## bare (001) surface of the monoclinic polymorph of ZrO₂, ordered monolayer of the thiol C10H5F17S (R-SH → RS* + H*, R = 1H,1H,2H,2H-perfluorodecyl, H* on a surface anion), areal density 3.73 nm⁻², 1-molecule supercell
r²SCAN+rVV10 on rev-vdW-DF2 geometries results
remark: not checked against measurements; the surface may rebuild to a lower form
ΔE_rxn per molecule (vs uncoated surface + gas, negative if favourable): -2.48 eV

## c-In₂O₃, Mg substituting for In adjacent to a vacant In site, first In site 6-coordinate by O, mean 2.18 Å, second In site 6-coordinate by O, mean 2.19 Å, spin-only moments 0 μB (charge -2) and 1 μB (charge -3), charge -2 in a higher-lying local minimum
DFT-r2SCAN results
remark: one charge is never the lowest (negative U); a lower electronic state was found; the pair isn't bound at some charges; one vibration describes it poorly; from an extrapolated curve; such values missed their lab check
Huang–Rhys factor in charge state -3, starting from the geometry of charge state -2: 110

## Ru₂Al₃ [No. 139], vacancy-mediated Re diffusion, replacing ruthenium, with a ruthenium-site vacancy as its partner
optB86b-vdW on r²SCAN geometries results
remark: not checked against measurements
solute–vacancy binding energy (positive = attractive): 0.32 eV

## oxidation of the Ge–Ge bond in the germanium cluster model Ge(GeH₃)₂(OH)–GeH₃ by ClO⁻ in aqueous solution, one-step oxidation, [etchant] = 1 M, 3 extra explicit H2O
ωB97M-V/SMD//B3LYP-D4 results
remark: this method missed its lab check
free energy of the pre-reaction complex with respect to the isolated reactants at 25 °C: 22.5 kJ/mol
Gibbs energy of the transition state relative to the separated reactants (2 Ge-O bonds form, Ge-Ge breaks and O-Cl breaks, 25 °C): 90.0 kJ/mol
Gibbs energy ΔG of the post-reactive complex relative to the reactants at infinite separation (25 °C): -329.2 kJ/mol

## amorphous In-Zn oxide (In:Zn = 2:1), H atom (neighbours Zn at 1.62 Å (which has 3 O), Zn at 1.67 Å (3 O); nearest O at 2.72 and 2.77 Å) at interstitial H (charge -1; as H on metal; nearest metals Zn at 1.6 Å, Zn at 1.7 Å, In at 2.9 Å, In at 3.3 Å and Zn at 3.6 Å)
LAK on r²SCAN geometries results
remark: such values missed their lab check, which had only other elements; a learned potential made the glass; usually not the lowest form at this charge; includes a lasting rearrangement of the glass; the sign means little, as η is near 1
²H quadrupolar coupling constant (C_Q): 0.051 MHz
ηQ: 0.90

## CuAu-ordered Ga₀.₅Al₀.₅As, Co substituting for Ga, ordered alloy
DD-RSH-CAM results
remark: may be too deep; less sure for a partly filled d or f shell; this method missed its lab check
(0/-) CTL above the VBM: 0.23 eV
(0/-) CTL below the CBM: 1.78 eV

## hydroxylated α-cristobalite SiO₂(101) with 4.9 single silanols per nm², reaction O-AlMeCl* + OH → O-AlCl(OH)* + Me (ligand's substitution by a radical; following O-H* + AlMe2Cl → O-AlMeCl* + CH4; the grafted Al is bonded to one O and one OH of the surface), 1.63 nm² supercell
RPBE//r²SCAN+rVV10 results
remark: not checked against measurements; a barrierless path may exist; the saddle may be that of another motion
apparent barrier referenced to separated reactants: -1.17 eV
reverse barrier from the adsorbed products: 0.66 eV

## inward hopping of F at the W (100) facet, 1.2 F atoms/nm², from the lowest-energy site within 2.15 Å below the surface to the lowest-energy site at a depth of 2.15–4.3 Å
BEEF-vdW + harmonic transition-state theory on rescaled rev-vdW-DF2 geometries and vibrations results
remark: not checked against measurements
log₁₀ rate constant (s⁻¹) at 200 °C: 3.4
log₁₀ rate constant (s⁻¹) at 300 °C: 4.8
log₁₀ rate constant (s⁻¹) at 400 °C: 5.9

## Ir adatom on Pt(100)
r²SCAN+rVV10 results
remark: functionals disagree on its spin
nearest-neighbor Pt distance at the saddle point of the minimum-barrier hop: 2.38 Å
saddle-point height over the outermost atom of the clean surface, lowest-energy hopping path: 1.83 Å
Bader charge at the saddle point for the most favorable hop: 0.13 e
Hirshfeld spin moment (absolute value) of the diffusing adatom at the top of the lowest hopping barrier: 1.76 μB

## reactant complex of the gas-phase abstraction WH2Cp2 + CF3 → WHCp2 + CHF3, 2S+1 = 2
r²SCAN-D4//ωB97X-D3(BJ) results
remark: not checked against measurements; strong spin-orbit coupling is left out
enthalpy at 298 K with respect to the infinitely separated reactants: -39.8 kJ/mol

## reaction Ni(acac)2* → Ni(acac)* + acac* on Al/Ni-terminated NiAl(110) precovered with 11.0 H per nm², 1.64 nm² cell, acac: acetylacetonate
RPBE//rev-vdW-DF2 results
remark: the saddle has no imaginary mode on a rigid slab; DFT didn't follow the whole path; the saddle is mainly another motion than the bond's breaking; the clean surface's value is doubtful; it binds differently on the clean surface
change in transition-state energy from the clean surface, with both energies relative to the gas: 0.27 eV

## gaseous Hf(PH2)F3
ωB97X-D3(BJ) results
electric dipole moment: 0.46 D

## amorphous multicomponent oxide with In, Ga and Zn cations in a mole ratio of 2:1:2, O atom (bonded to 3 Zn; 3.73 Å from the defect) at interstitial H (charge -1; as a hydroxyl; nearest metals Zn at 2.6 Å, In at 2.6 Å, In at 2.9 Å, In at 2.9 Å and In at 3.0 Å)
DFT-r2SCAN results
remark: not checked against measurements; a learned potential made the glass; it may ionize in a larger cell; metals trap two of the electrons, and in HSE06 such forms are almost never as stable as charge +1; without the cell's charged background, about 0.2 eV higher per unit of positive charge; with the core hole its sign may differ
initial-state ΔBE(O 1s) vs. the O mean in the defect-free film: -0.45 eV
defect-induced initial-state shift in the O 1s binding energy of the same atom: -0.07 eV

## amorphous In-Ga-Zn oxide (In:Ga:Zn = 1:4:1), O atom (neighbours Ga at 1.86 Å (which has 4 O), Ga at 1.86 Å (4 O), Ga at 2.08 Å (5 O), Zn at 2.38 Å (4 O); 3.11 Å from the defect) at an O vacancy holding one H (charge -1; as H on metal; the missing O was bonded to 1 In, 1 Ga and 1 Zn; nearest metals Zn at 2.2 Å, Ga at 2.2 Å, In at 2.5 Å, Ga at 2.8 Å and Zn at 3.1 Å)
HSE06 ΔSCF on r²SCAN geometries results
remark: not checked against measurements; a learned potential made the glass; it may ionize in a larger cell; metals trap two of the electrons, and in HSE06 such forms are almost never as stable as charge +1; without the cell's charged background, about 0.2 eV higher per unit of positive charge
O 1s chemical shift in binding energy, referenced to the average of all O sites in the defect-free film: 0.50 eV

## amorphous multicomponent oxide with In, Ga and Zn cations in a mole ratio of 1:3:6, Zn atom (bonded to 4 O; 3.08 Å from the defect) at interstitial H (charge -1; as a hydroxyl; nearest metals Zn at 2.3 Å, Zn at 2.4 Å, Ga at 2.6 Å, Zn at 2.6 Å and In at 3.0 Å)
DFT-r2SCAN results
remark: such values missed their lab check; a learned potential made the glass; metals trap two of the electrons, and in HSE06 such forms are almost never as stable as charge +1; includes a lasting rearrangement of the glass
⁶⁷Zn quadrupole coupling C_Q (eQV_zz/h): 16.5 MHz
ηQ: 0.88

## SiH₂Cl_ad on the Si termination of tetragonal MoSi₂(112) already bearing Cl adatoms at an areal density of 8.1 nm⁻², supercell area of 1.24 nm²
rev-vdW-DF2 results
remark: this method missed its lab check on clean surfaces; the surface itself rearranges; the layer rearranges into a higher form than its reference, and a lower one may exist; an adsorbed state may be short-lived; the layer has a lower arrangement that the search missed; may include a further rebuilding of the surface
ΔE_ads relative to the clean surface (positive = weaker adsorption): 1.20 eV

## HfB₂ [No. 191], vacancy-mediated Bi diffusion, replacing hafnium, with a hafnium-site vacancy as its partner
RPBE on r²SCAN geometries results
remark: the same calculation in r2SCAN missed its lab check; may not be converged with the cell's size; an upper bound
extrinsic diffusion activation energy (fixed vacancy concentration): 5.24 eV

## a-InGaO (In:Ga = 1:2), 12 O atoms (those within 4 Å of the defect) at an O vacancy holding one H (charge +1; as H on metal; the missing O was bonded to 1 In and 3 Ga; nearest metals Ga at 1.9 Å, Ga at 1.9 Å, Ga at 2.4 Å, In at 2.7 Å and Ga at 3.2 Å)
DFT-r2SCAN results
remark: not checked against measurements; a learned potential made the glass; without the cell's charged background, about 0.2 eV higher per unit of positive charge
mean initial-state ΔEB(O 1s) relative to the same atoms with no defect: 0.17 eV

## sapphire (Al₂O₃), C substituting for O adjacent to F substituting for O, charge -3, C1 symmetry, atom: the defect's C, with 5 Al as neighbours
DFT-r2SCAN results
on-site IFC along the stiffest principal axis (rest of the lattice fixed): 38.6 eV/Å²
middle eigenvalue of the on-site force-constant matrix with all other atoms held fixed: 29.1 eV/Å²
self-force constant along the softest principal axis with the rest of the lattice frozen: 17.4 eV/Å²

## C occupying Si sites at the coincidence-lattice interface of tetragonal MoSi₂(110) against Ta-terminated TaN(0001) (WC structure), interfacial solute density of one atom per 0.71 nm², 4:9 surface cells in coincidence at 0.1°, TaN side strained by 2.8% and 2.5%
DFT-r2SCAN results
remark: this method missed its lab check; an idealized interface, with no sites tried inside the TaN; the host has moments that may be an artifact; the conductor would break within itself first
solute-induced change in the work of separation per solute atom in the Rice-Wang model, solute on the TaN side after fracture (negative = embrittling): -0.95 eV
solute-induced change in the work of separation per unit area, with the solute left on the TaN fracture surface: -0.21 J/m2

## single interstitial Ni atom in a-InGaZnO₄, Fermi energy at midgap
DD-PBE0 on r²SCAN geometries results
remark: not checked against measurements; a learned potential made the glass
energetically favored charge state: 2 e

## (001)-(2×1) surface of Si, clean away from the reaction site, reaction Ga(CH3)2* → GaCH3* + CH3* (decomposition of an adsorbed fragment; the group's CH3 moves to a surface Si atom that is three or more bonds from its site, and its Ga atom bonds to a surface Si atom that is two bonds from its site) at the two atoms of one dimer (Si-Ga(CH3)2 and Si-CH3), 2.36 nm² supercell
transition-state theory on HSE06-D3(BJ)//r²SCAN+rVV10 results
remark: r2SCAN+rVV10 missed its lab check on barriers; a state with two lone dangling bonds may have a lower, spin-polarized form; the reference surface relaxed to a lower form
log10 of the rate constant in s⁻¹ at 400 °C: 10.6
log10 of the rate constant in s⁻¹ at 600 °C: 11.0
log10 of the rate constant in s⁻¹ at 800 °C: 11.2
log10 of the rate constant in s⁻¹ at 1000 °C: 11.4

## wurtzite AlN [P63mc], Si on Al's site next to Y on Al's site, charge -1
DFT-r2SCAN results
remark: such values missed their lab check
N 1s EB(defective) − EB(pristine) in the initial-state picture for an atom 1.5 Å from the defect centre: -0.82 eV
N 1s XPS BE shift vs. pristine bulk in the initial-state approximation (single atom 2.6 Å from the defect centre, 4th highest in value of 4 environments at this distance): -1.25 eV
initial-state N 1s core-level shift (CLS, binding-energy scale) from the perfect lattice for one atom in the shell 2.6 Å from the defect center, ranked 3rd of the shell's 4 site classes by decreasing value: -0.84 eV
N 1s BE shift vs. defect-free bulk in the initial-state approximation (single atom 2.6 Å from the defect centre, 2nd highest in value of 4 environments at this distance): -0.47 eV
initial-state N 1s core-level binding-energy shift relative to the perfect crystal (single atom 2.6 Å from the defect center, highest value among 4 inequivalent sites at that distance): -0.10 eV
N 1s EB(defective) − EB(pristine) in the initial-state picture for an atom 3.3 Å from the defect centre: 0.05 eV

## Zn₂SnO₄ (P₄₁₂₂) doped to 1.5×10²¹ cm⁻³ with Ti on the Sn sublattice (12.5% of sites), periodically repeated neutral dopants, lattice constants fixed at the undoped r2SCAN values, no SOC
HSE06 on r²SCAN geometries results
remark: not checked against measurements; other states lie between the host-like edges
computed E_LUMO − E_HOMO of the doped cell over the sampled k-points: 3.313 eV

## SiC [No. 216], Nb_Si at the Si core of the Lomer edge dislocation, Burgers vector 1/2⟨110⟩, line along ⟨110⟩, glide plane (001), core structure: 5/7 ring, one defect per 12.3 Å of line
DFT-r2SCAN results
remark: this method missed its lab check in Si; the crystal between the cell's cores is strongly sheared
defect–dislocation binding energy at EF = EV + 0.34 eV, positive for attraction: 1.51 eV
defect–dislocation binding energy at EF = EV + 1.66 eV, positive for attraction: 1.76 eV

## gas-phase CH₃OH activation by CuI through oxidative addition to yield CuH(CH₃O)I
ωB97X-D3(BJ) results
remark: a species has a lower, rearranged form; a species is a high-lying triplet, not what would really form
ΔS of reaction at 1 bar and 298 K: -101.1 J/(mol K)
ZPE contribution to the enthalpy of reaction: -17.9 kJ/mol

## hydroxylated monoclinic HfO₂(001) surface (7.6 bridging OH/nm²), C atom (in C12H29N3Ta; bonded to 3 H and C; one of 7 alike) of the adsorbed product of the step O-H* + Ta(NtBu)(NEt2)3 → O-Ta(NtBu)(NEt2)2* + HNEt2, θ = 0.95 nm⁻²
r²SCAN ΔSCF on r²SCAN+rVV10 geometries results
remark: not checked against measurements; the product may have lower forms
core-level C 1s binding-energy shift (relative to C bonded to 3 H and C in gaseous Ta(NtBu)(NEt2)3, C-C 1.53 Å): -0.14 eV
initial-state part of the C 1s shift (relative to C bonded to 3 H and C in gaseous Ta(NtBu)(NEt2)3, C-C 1.53 Å): 0.68 eV
final-state (screening) part of the C 1s shift (relative to C bonded to 3 H and C in gaseous Ta(NtBu)(NEt2)3, C-C 1.53 Å): -0.82 eV

## polar orthorhombic (Pca21) ZrO2 with Ce on 12.5% of the cation sites, (111) film at +2% biaxial strain, one quasi-random Zr28Ce4O64 cell, uniform polarization reversal with oxygen crossing the cation planes, through Pbcm
HSE06 on r²SCAN+rVV10 geometries results
remark: not checked against measurements
polarization reversal barrier: 176.7 meV per formula unit

## cyclo[CCCH₂CH₂CCHCH₂CH]* on Ir(100)
RPBE//rev-vdW-DF2 results
remark: the same calculation in rev-vdW-DF2 missed its lab check
formation energy with CH₄(g) and H₂(g) as reference states: 9.31 eV

## h-BN, Mg substituting for B adjacent to O substituting for N, at the measured lattice, charge +1, spin 1/2, about Cs symmetry, nucleus: B with 3 N at 1.42 to 1.45 Å, 1.42 Å from the atom with the most spin, mean of 2 alike
DD-PBE0 on HSE06 geometries results
¹¹B Fermi contact term A_iso: -11.5 MHz
dipolar hyperfine coupling T of ¹¹B (A∥ = a_iso + 2T): 2.59 MHz
boron-11 quadrupole coupling constant (QCC): 3.79 MHz
net unpaired spin inside the atomic Voronoi polyhedron: 0.000 electrons

## gas-phase dissociative electron attachment e⁻ + Cu(hfac)2 → Cu(hfac) + hfac⁻, hfac: hexafluoroacetylacetonato
PBE0-D3(BJ)//ωB97X-D3(BJ) results
remark: not checked against measurements
thermochemical threshold at 0 K: -0.66 eV

## H-terminated Si₀.₅Ge₀.₅(100)-(2×1) with one H per dimer atom, etch step (*GeH)(*Si)2SiH + HF(g) → (*Si)2SiHF + *GeH2 (HF breaking the Si-Ge dimer bond), Si site with initial bond lengths Si–H 1.49 Å, Si–Si 2.35 and 2.36 Å, Si–Ge 2.46 Å, cleavage of the 2.46 Å bond, 1.22 nm² surface cell
HSE06-D3(BJ)//r²SCAN+rVV10 with a ωB97M-V cluster correction results
remark: not checked against measurements; one random arrangement of the alloy
pre-reaction adsorption energy (negative = favorable): -0.20 eV